DFT results

| Crystal | Space group | Case | Theory | Result |
|---|---|---|---|---|
| MoPt3P5 | P-3 | - | r2SCAN+rVV10 | volumetric mass density 9.58 g/cm^3; ΔE vs. competing phases 296 meV atom⁻¹; atomisation energy per atom 5.12 eV atom⁻¹; density of states at the Fermi energy 0.15 per eV per atom |
| MoSi₂Ti | Pnma, #62 | spin-paired calculation | r2SCAN | volumetric mass density 5.80 g/cm^3; atomisation energy per atom 5.38 eV atom⁻¹; density of states at the Fermi energy 0.433 per eV per atom |
| As₄CdIn₄Te | I4̄, #82 | - | r2SCAN+rVV10 | volumetric mass density 5.64 g/cm^3; ΔE vs. competing phases 45 meV atom⁻¹; atomisation energy per atom 3.01 eV atom⁻¹ |
| TlPbOF | P4/nmm | - | r2SCAN+rVV10 | volumetric mass density 8.98 g/cm^3; ΔE vs. competing phases 12 meV atom⁻¹; atomisation energy per atom 3.87 eV atom⁻¹ |